| compound | case | method | result |
|---|---|---|---|
| the gas-phase protolysis Rh(CH2CHCH2)3 + H2O2 → Rh(CH2CHCH2)2(OOH) + CH3CHCH2 | - | ωB97X-D3(BJ) | distance between the newly bonded Rh and O atoms in the first product 2.04 Å; Mayer bond order (MBO) of the newly formed Rh–O bond in the first product 0.84; partial atomic charge (Hirshfeld) on Rh in product 1 0.42 e; H-C bond length in the second product (bond formed by the reaction) 1.10 Å; Mayer bond order of the new H-C bond in the second product 0.96 |
| gaseous Rh(hfac)(cod) | cod: 1,5-cyclooctadiene, hfac: hexafluoroacetylacetonato | PBE0-D3(BJ) | interatomic distance between the central rhodium atom and the oxygen atom of the ligand 2.054 Å; r_min(Rh–C), centre to ligand 2.093 Å; longest Rh-C bond length, centre to ligand 2.107 Å; IAO partial charge of the central Rh atom 0.65 e; net Bader charge on the Rh center 0.67 e |